According to r2SCAN, HfGa3Al2 [Cmmm] has a width of the energy range where the principal components of Re ε differ in sign of 0.00 eV and an average interband dielectric loss factor ε″ over the 800–2500 nm band of 67.

At the r2SCAN level, Ba2PdAu2 [C2/m] shows a width of the energy range where the principal components of Re ε differ in sign of 0.00 eV and an average interband dielectric loss factor ε″ over the 800–2500 nm band of 19.

According to r2SCAN, Al2GaNi5 [Cmmm, orthorhombic] has a width of the energy range where the principal components of Re ε differ in sign of 0.00 eV and an average interband dielectric loss factor ε″ over the 800–2500 nm band of 44.

According to r2SCAN, Ca3Ag4Si4 [Immm] has a width of the energy range where the principal components of Re ε differ in sign of 0.00 eV and an average interband dielectric loss factor ε″ over the 800–2500 nm band of 22.